When AgGaC₄P₂N₂ (space group Cmm2, no. 35) is calculated with PBEsol+D3, the theoretical band gap is 3.31 eV.
We ran M08-SO on InAlS₃ (space group R3m, no. 160) and found that its theoretical band gap is 5.01 eV.